DFT results

When cubic calcium scandate (CaSc2O4) in Fd-3m is calculated with TPSS, the hole mass (harmonic mean over directions) is 1.554 m_e.
We ran WC on hexagonal Li2Ba2SbBi in P-6m2 and found that its hole mass (harmonic mean over directions) is 0.175 m_e.
When monoclinic sulfur (S) in C2/c ((100) biaxial strain, ε = +1.5%) is calculated with rev-vdW-DF2, the hole mass (harmonic mean over directions) is 1.763 m_e, the energy relative to the unstrained cell is 0.329 meV/atom and the mean in-plane stress, positive in tension is 0.184 GPa.
We ran r2SCAN on triclinic Ca4TiN4 in P-1 ([001] axis strained uniaxially by -3%) and found that its hole mass (harmonic mean over directions) is 1.498 m_e, its energy relative to the unstrained cell is 3.511 meV/atom and its uniaxial stress, positive in tension is -2.132 GPa.
We ran r2SCAN on tetragonal Cs2SnCl2At2 in I4/mmm (under 0.5 GPa pressure) and found that its hole mass (harmonic mean over directions) is 0.300 m_e.
We ran PBEsol on monoclinic RbKCu4Cl4I2 in Pm (remark: doubtful) and found that its hole mass (harmonic mean over directions) is 2.387 m_e.
We ran rVV10 on rhombohedral GeBi2Te4 in R-3m ((10-10) biaxial strain, ε = +1%) and found that its hole mass (harmonic mean over directions) is 0.127 m_e, its energy relative to the unstrained cell is 1.251 meV/atom and its mean in-plane stress, positive in tension is 0.594 GPa.
When monoclinic Cs3KAg2Sb2 in Pm is calculated with PBEsol, the hole mass (harmonic mean over directions) is 1.658 m_e, the shear modulus (Hill average) is 6.59 GPa, the Young's modulus (Hill average) is 17.42 GPa, the Poisson's ratio (Hill average) is 0.321 and the longitudinal speed of sound in a polycrystal is 2.274 km/s.
We ran r2SCAN+D3(BJ) on CI2OS in P21/c and found that its hole mass (harmonic mean over directions) is 1.795 m_e, its shear modulus (Hill average) is 3.75 GPa, its Young's modulus (Hill average) is 9.47 GPa and its Poisson's ratio (Hill average) is 0.262.
We ran rVV10 on monoclinic C16H12O2 in P2_1 (remark: doubtful) and found that its hole mass (harmonic mean over directions) is 2.977 m_e.
We ran rSCAN on rhombohedral cadmium indium sulfide (CdIn2S4) in R-3m and found that its hole mass (harmonic mean over directions) is 0.921 m_e. Experiment gives CdIn2S4 (Fd-3m) a hole mass of 0.3 m_e.
We ran HSE06 on cubic Cs6TeSO8F2 in F-43m (ε_biax = +3% in the (111) plane, all other strains zero) (remark: doubtful) and found that its hole mass (harmonic mean over directions) is 5.255 m_e.
When K2PuCl6 in C2/m is calculated with PBEsol+U+D4 (remark: doubtful), the hole mass (harmonic mean over directions) is 2.059 m_e.
We ran MS-B86bl on Li2SiTe3 in Imm2 and found that its hole mass (harmonic mean over directions) is 0.751 m_e.
We ran r2SCAN-L on rhombohedral HgSiCl6 in R-3 and found that its hole mass (harmonic mean over directions) is 1.516 m_e.
We ran r2SCAN on trigonal Sr2NiPtO6 in P-3m1 (in the unit cell of Ba2NiPtO6) and found that its hole mass (harmonic mean over directions) is 2.876 m_e.
We ran OFR2 on Cs2TiClBr5 in I4mm (remark: doubtful) and found that its hole mass (harmonic mean over directions) is 1.220 m_e.
We ran TPSS on TlAgSe in P4/nmm (remark: doubtful: the gap is so narrow that the bands may be inverted) and found that its hole mass (harmonic mean over directions) is 0.534 m_e.
When C8H6O4S2W in P-1 (at 1 GPa) is calculated with r2SCAN+rVV10, the hole mass (harmonic mean over directions) is 3.306 m_e.
When cubic krypton (Kr) in Fm-3m is calculated with rVV10 (remark: doubtful), the hole mass (harmonic mean over directions) is 1.591 m_e.
When orthorhombic PbZn3SSe3 in Pmm2 is calculated with PBEsol (remark: doubtful), the hole mass (harmonic mean over directions) is 0.669 m_e.
We ran PBEsol on monoclinic Ba2ZrPbO6 in C2/m (remark: doubtful) and found that its hole mass (harmonic mean over directions) is 2.514 m_e.
When orthorhombic Li3AgI4 in Amm2 is calculated with r2SCAN+SOC, the hole mass (harmonic mean over directions) is 0.733 m_e.
When rhombohedral Cs2Rb2HgSb2 in R-3m ((0001) biaxial strain, ε = +2%) is calculated with PBEsol+D3, the hole mass (harmonic mean over directions) is 1.217 m_e.
When hexagonal W2MoSe6 in P-6m2 (ε_biax = +1.5% in the (0001) plane, all other strains zero) is calculated with rev-vdW-DF2, the hole mass (harmonic mean over directions) is 0.924 m_e, the energy relative to the unstrained cell is 6.051 meV/atom and the mean in-plane stress, positive in tension is 3.072 GPa.
When GeI4 in C2/c is calculated with r2SCAN+D3(BJ) (remark: doubtful), the hole mass (harmonic mean over directions) is 1.998 m_e.
When orthorhombic Rb3AgH4 in Imm2 is calculated with HSE06 (remark: doubtful), the hole mass (harmonic mean over directions) is 1.316 m_e.
When trigonal Al6Se5S in P3m1 ((0001) biaxial strain, ε = +3%) is calculated with PBEsol+D3, the hole mass (harmonic mean over directions) is 0.527 m_e.
We ran PBEsol on Mg4SSe2Te in Aem2 (remark: doubtful) and found that its hole mass (harmonic mean over directions) is 0.666 m_e.
When orthorhombic bismuth sulfide (Bi2S3) in Pccn ((001) biaxial strain, ε = +2.4%) is calculated with r2SCAN (remark: doubtful), the hole mass (harmonic mean over directions) is 1.149 m_e.
We ran GLLB-SC on C4H5N3Se in P-1 (on the lattice of C4H5N3S) (remark: doubtful) and found that its hole mass (harmonic mean over directions) is 3.358 m_e.
When tetragonal lead(II) oxide is calculated with r2SCAN+rVV10, the hole mass (harmonic mean over directions) is 2.680 m_e.